DFT results

Q: What does PBEsol at r²SCAN's lattice give for nitrogen on the aluminum site in AlN (charge +1, Cs symmetry, atom: the defect's N, with 3 N as neighbours)?
A: The highest local vibrational mode (LVM) frequency with only this atom allowed to move is 715 cm-1.